Simulation summary

* Al(001)–PtSi(111) interface: r2SCAN+rVV10 (remark: this method failed its lab check) work of separation 2.43 J/m², work of adhesion (at most twice the metal's surface energy) 2.39 J/m², contact angle 0 degrees
* I$\bar{4}$2d ZnGeAs$_{2}$(110)/Fd$\bar{3}$m Si(110) junction: r2SCAN+rVV10 with dielectric-dependent hybrid r2SCAN band edges (remark: not checked against measurements) valence offset (film less substrate) 0.15 eV, conduction offset (film less substrate) 0.01 eV
* Nb(110)–TiAl-terminated Ti$_{3}$AlC(111) interface: r2SCAN+rVV10 work of separation 4.51 J/m², work of adhesion (at most twice the metal's surface energy) 4.51 J/m², contact angle 35 degrees, spacing 2.31 Å
* Nb(110)–CaO(001) interface: r2SCAN+rVV10 with HSE06 band edges electron barrier 1.34 eV
* F$\bar{4}$3m YNiSb(100)/Amm2 BaTiO$_{3}$(100): r2SCAN+rVV10 work of separation 1.63 J/m², shortest distance across 1.80 Å, interface dipole -0.25 eV
* TaPd$_{3}$ on β-Ga$_{2}$O$_{3}$($\bar{2}$01): r2SCAN interface energy 0.58 J/m²
* Ti3SiC2 on GaN(0001): r2SCAN with HSE06 band edges (remark: this method failed its lab check) electron barrier 2.09 eV, hole barrier 1.06 eV [experiment: Ti3SiC2 on GaN: Schottky barrier for holes 0.7 eV (p-type; sputtered Ti-Si-C film annealed at 1073 K to form Ti3SiC2, current-voltage)]
* Cmcm V$_{2}$B$_{3}$(010)/Fm$\bar{3}$m HfN(100): r2SCAN+rVV10 work of separation 2.78 J/m², shortest distance across 2.20 Å, contact potential 1.95 eV